First-principles data

Ce2S2Te (P-3m1, no. 164) by SevenNet-0 (machine-learned potential) => lowest zone-centre optic mode frequency (negative when imaginary) 66.66 cm-1
BST50 (Amm2, no. 38), -4.5% uniaxial strain along [001], other dimensions held by DFT (PBEsol) => lowest zone-centre optic mode frequency (negative when imaginary) -113.5 cm-1, orientationally averaged electronic relative permittivity ε_r,∞ 6.564, orientationally averaged refractive index in the long-wavelength limit 2.562 [measured: Ba0.5Sr0.5TiO3 (alloy, Pm-3m): electronic permittivity 5.37 (298 K, square of refractive index, film deposited at 0% OMR, refractive index squared), refractive index 1.97 (film, at 800 nm)]
TiMoCo4 (F-43m, no. 216) by PET-OMat-S (machine-learned potential) => lowest zone-centre optic mode frequency (negative when imaginary) -75.23 cm-1
ZrSiC2 (P6_3mc, no. 186) by DFT (PBE) => lowest zone-centre optic mode frequency (negative when imaginary) 15.34 cm-1